First-principles data

| compound | space group | system | method | result |
|---|---|---|---|---|
| hexagonal BaHOBr | P6₃mc | on the lattice of SrHOBr | r2SCAN | Hill shear modulus 11.88 GPa; isotropic Young's modulus in the Voigt–Reuss–Hill (VRH) scheme 33.37 GPa; second-order elastic constant C11 70.12 GPa; second-order elastic constant C12 56.78 GPa; second-order elastic constant C13 41.86 GPa |
| LiYbAg2Sb2 | P-3m1 | +3% biaxial strain in the (0001) plane, other dimensions held | r2SCAN | calculated E_gap 0.00 eV |
| tetragonal WV₂HfO₁₀ | P4 | at 5 GPa | PBEsol | volume per atom 12.2 Å3/atom |
| tetragonal Al₃Ni₂Co₃Ti₂ | P4mm | +4.5% uniaxial strain along [100], other dimensions held | PBEsol+DMFT | calculated E_gap 0.00 eV |